crystal	system	theory	d(Ba–Br) [Å]	distance from Ba to the nearest coordinated water oxygen [Å]	longest Ba–OH2 bond length [Å]
[BaBr(H₂O)₇]⁺ cation in water	distorted dodecahedral, singlet	B3LYP-D4/C-PCM with no outer waters	3.528	2.775	2.835